## CuCdAlTe₃ (space group Cm)
r2SCAN+rVV10 results
κ_L along a at 300 K (BTE, r2SCAN): 5.00 W m⁻¹ K⁻¹
lattice thermal cond. κ_latt ∥ b (T = 300 K, r2SCAN, Boltzmann eq.): 6.36 W m⁻¹ K⁻¹
κ_L along c at 300 K (r2SCAN-BTE): 5.23 W m⁻¹ K⁻¹
mean free path above which phonons carry half of the heat at 300 K (Boltzmann transport, r²SCAN): 135.8 nm
κ_L (avg., isotopically pure, 300 K, r2SCAN-BTE): 5.62 W m⁻¹ K⁻¹
four-phonon contribution to the total scattering rate of heat-carrying phonons at 300 K (BTE, r2SCAN): 17.8 %

## AgGe2Te3 (space group Immm)
r2SCAN+rVV10 results
net magnetization: 0.0 μB per atom

## MnTi₂S₆ (space group C2/m)
r2SCAN+rVV10 results
ΔE_f: -1.3 eV per atom

## NiZnAl₄ (space group P4/mmm), spin-orbit: if heavy
anisotropic Eliashberg theory in r2SCAN results
anisotropic Eliashberg T_c (r2SCAN, with any spin-orbit correction): 0.0 K

## BaTi₂O₅ (space group Pnma)
r²SCAN results
κ_L along a at 300 K (BTE, r2SCAN): 2.67 W m⁻¹ K⁻¹
lattice thermal cond. κ_latt ∥ b (T = 300 K, r2SCAN, Boltzmann eq.): 5.34 W m⁻¹ K⁻¹
κ_L along c at 300 K (r2SCAN-BTE): 3.54 W m⁻¹ K⁻¹
mean free path above which phonons carry half of the heat at 300 K (Boltzmann transport, r²SCAN): 25.7 nm
κ_L (avg., isotopically pure, 300 K, r2SCAN-BTE): 3.87 W m⁻¹ K⁻¹
four-phonon contribution to the total scattering rate of heat-carrying phonons at 300 K (BTE, r2SCAN): 4.8 %
experiment: BaTi2O5 (C2): thermal conductivity = 0.0302 W/(cm K) (328.3 K)

## Ti₄ZnIn₃ (space group P4/mmm)
r²SCAN results
maximum atomic magnetic moment μ_max: 1.03 μ_B
magnetic polarization J: 0.00 T
magnitude of the spin polarization at the Fermi level: 0.00 %
magnetic energy difference ΔE = E_other − E_FM (lowest-energy other order): -29 meV per magnetic atom

## LaSc3S6 (space group P21/m)
HSE results
calculated band gap E_g: 1.4 eV

## Cs₂MnSnTe₄ (space group Fddd)
r2SCAN+rVV10 results
volumetric mass density: 4.81 g/cm3
energy above the convex hull of competing phases: 4 meV atom⁻¹
cohesive energy (E_coh): 3.14 eV per atom